With DFT (PBEsol), we obtain for Ru3Pt2Ni3 in P4mm, no. 99 (on the lattice of Fe3Pt2Ni3) an avg. NN distance rNN of 2.542 Å and a mean distance d_avg of the 12 nearest atoms from the Ru site of 2.591 Å. With DFT (PBEsol), we obtain for Ga3P2Sb in I-4m2, no. 119 (-4.5% biaxial strain in the (110) plane, other dimensions held) an avg. NN distance rNN of 2.350 Å, a minimum first-shell distance around Ga of 2.318 Å and a longest Ga–neighbour distance in the first coordination sphere of 2.507 Å. Calculations on ordered Hf0.5Ti0.5O2 in R-3m, no. 166 (on the lattice of HfZrO4) with DFT (PBE) yield an avg. NN distance rNN of 2.181 Å and a mean distance d_avg of the 8 nearest atoms from the Ti site of 2.183 Å. With DFT (PBEsol), we obtain for PbSn4Se5 in I4/mmm, no. 139 (on the lattice of PbSn4S5) an avg. NN distance rNN of 2.866 Å and a mean distance d_avg of the 6 nearest atoms from the Se site of 2.889 Å. With DFT (PBEsol), we obtain for Si2GeO6 in C222, no. 21 (+3% biaxial strain in the (100) plane, other dimensions held) an avg. NN distance rNN of 1.660 Å. Calculations on Ag7Cu5Sn3Sb in Pmm2, no. 25 (+3.38% shear strain between [001] and [010]) with DFT (PBE) yield an avg. NN distance rNN of 2.806 Å, a minimum first-shell distance around Ag of 2.723 Å and a longest Ag–neighbour distance in the first coordination sphere of 3.487 Å. With DFT-LDA, we obtain for MnAuSb in P4/nmm (on the lattice of LiAuSb) an avg. NN distance rNN of 2.715 Å and a mean distance d_avg of the 10 nearest atoms from the Mn site of 2.959 Å. Calculations on NaAu in Fd-3m (on the lattice of NaIn) with DFT (PBE) yield an avg. NN distance rNN of 3.231 Å and a mean distance d_avg of the 8 nearest atoms from the Au site of 3.231 Å. With DFT (PBEsol), we obtain for SrCaTa2O6 in I-42m, no. 121 (+3% biaxial strain in the (110) plane, other dimensions held) an avg. NN distance rNN of 2.154 Å, a minimum first-shell distance around Ta of 2.005 Å and a longest Ta–neighbour distance in the first coordination sphere of 2.072 Å. Calculations on CsBr in Fm-3m (on the lattice of CsCl) with r2SCAN meta-GGA yield an avg. NN distance rNN of 3.501 Å and a mean distance d_avg of the 6 nearest atoms from the Br site of 3.501 Å. With DFT (PBE), we obtain for BiFe2AlO6 in R3, no. 146 (-4.5% biaxial strain in the (0001) plane, other dimensions held) an avg. NN distance rNN of 1.928 Å, a minimum first-shell distance around Al of 1.894 Å and a longest Al–neighbour distance in the first coordination sphere of 1.918 Å. Calculations on rock-salt SnSe in Fm-3m (+1.5% biaxial strain in the (001) plane, other dimensions held) with rev-vdW-DF2 yield an avg. NN distance rNN of 3.013 Å, a minimum first-shell distance around Sn of 3.013 Å and a longest Sn–neighbour distance in the first coordination sphere of 3.058 Å. With DFT (PBE), we obtain for AlBiO3 in Pm-3m, no. 221 (on the lattice of TiBiO3) an avg. NN distance rNN of 2.147 Å and a mean distance d_avg of the 6 nearest atoms from the Al site of 1.983 Å. With DFT (PBE), we obtain for Mn3Fe9Co4 in Pmmm (+1.5% uniaxial strain along [001], other dimensions held) an avg. NN distance rNN of 2.466 Å, a minimum first-shell distance around Co of 2.467 Å and a longest Co–neighbour distance in the first coordination sphere of 2.472 Å. With DFT (PBE), we obtain for HgZrNSb in P3m1 (on the lattice of HgTiNSb) an avg. NN distance rNN of 2.272 Å and a Zr-site bond distance averaged over the first neighbor shell of 1.897 Å. Calculations on Sn2SSe3 in P3m1 (on the lattice of Pt2SSe3) with rev-vdW-DF2 yield an avg. NN distance rNN of 2.624 Å and a mean distance d_avg of the 6 nearest atoms from the Sn site of 2.632 Å. With DFT (PBEsol), we obtain for a free-standing 2D crystal of LiBiCl4 an avg. NN distance rNN of 2.630 Å, a thickness between the outermost atoms of 3.091 Å, a cell length a of 3.906 Å, a lattice parameter b of 6.647 Å and a mean distance d_avg of the 6 nearest atoms from the Li site of 2.618 Å. Calculations on geikielite (MgTiO3) in R-3 (+2% biaxial strain in the (0001) plane, other dimensions held) with DFT (PBE) yield an avg. NN distance rNN of 1.933 Å, a minimum first-shell distance around Ti of 1.890 Å and a longest Ti–neighbour distance in the first coordination sphere of 1.890 Å. Calculations on FeCo in C2/m, no. 12 (on the lattice of RuCo) with DFT (PBE) yield an avg. NN distance rNN of 2.448 Å and a mean distance d_avg of the 12 nearest atoms from the Fe site of 2.631 Å. Calculations on TaO2F in P4_2/mmc, no. 131 (+3% biaxial strain in the (001) plane, other dimensions held) with DFT (PBE) yield an avg. NN distance rNN of 1.995 Å, a minimum first-shell distance around O of 1.942 Å and a longest O–neighbour distance in the first coordination sphere of 2.048 Å. With DFT (PBEsol), we obtain for a sheet of RhO2 (on the lattice of PtO2) an avg. NN distance rNN of 2.004 Å, a thickness between the outermost atoms of 1.768 Å and a mean distance d_avg of the 6 nearest atoms from the Rh site of 2.004 Å. With DFT (PBEsol), we obtain for TaAs in I4_1md, no. 109 (on the lattice of MoAs) an avg. NN distance rNN of 2.539 Å and a mean distance d_avg of the 6 nearest atoms from the Ta site of 2.539 Å. Calculations on Ga3NSb2 in Immm, no. 71 (on the lattice of In3NSb2) with rev-vdW-DF2 yield an avg. NN distance rNN of 2.491 Å and a mean distance d_avg of the 2 nearest atoms from the Ga site of 2.326 Å. With DFT (PBEsol), we obtain for MnB2 in P6/mmm, no. 191 (+3% biaxial strain in the (0001) plane, other dimensions held) an avg. NN distance rNN of 1.947 Å, a minimum first-shell distance around Mn of 2.288 Å and a longest Mn–neighbour distance in the first coordination sphere of 2.288 Å. With r2SCAN meta-GGA, we obtain for ordered ZnS0.5Se0.5 in P3m1, no. 156 (+3% biaxial strain in the (11-20) plane, other dimensions held) an avg. NN distance rNN of 2.415 Å, a minimum first-shell distance around Se of 2.460 Å and a longest Se–neighbour distance in the first coordination sphere of 2.520 Å. With DFT (PBEsol), we obtain for a free-standing 2D crystal of VS2 (on the lattice of WS2) an avg. NN distance rNN of 2.344 Å, a thickness between the outermost atoms of 2.964 Å and a mean distance d_avg of the 6 nearest atoms from the V site of 2.344 Å. With DFT (PBE), we obtain for Ga2BC2 in I4/mmm, no. 139 (remark: doubtful) an avg. NN distance rNN of 1.700 Å and a c-axis length of 10.23 Å. With DFT (PBEsol), we obtain for KNa2Cl3 in Immm, no. 71 (+3% uniaxial strain along [100], other dimensions held) an avg. NN distance rNN of 2.849 Å, a minimum first-shell distance around K of 2.949 Å and a longest K–neighbour distance in the first coordination sphere of 3.074 Å. Calculations on Pb2SnTiO6 in Pmm2 (+6.75% shear strain between [100] and [010]) with DFT (PBE) yield an avg. NN distance rNN of 2.043 Å, a minimum first-shell distance around Sn of 1.965 Å and a longest Sn–neighbour distance in the first coordination sphere of 2.079 Å. With DFT-LDA, we obtain for NiAs-type MoN (+2% uniaxial strain along [1-100], other dimensions held) an avg. NN distance rNN of 2.160 Å, a minimum first-shell distance around N of 2.160 Å and a longest N–neighbour distance in the first coordination sphere of 2.165 Å. With DFT (PBEsol), we obtain for Ag3Au3Sn2 in R3m, no. 160 (on the lattice of Ag3Cu3Sn2) an avg. NN distance rNN of 2.748 Å and an Au-site bond distance averaged over the first neighbor shell of 2.908 Å. With DFT (PBEsol), we obtain for InScO3 in P6_3/mmc, no. 194 (on the lattice of InGaO3) an avg. NN distance rNN of 2.013 Å and a mean distance d_avg of the 5 nearest atoms from the Sc site of 1.966 Å.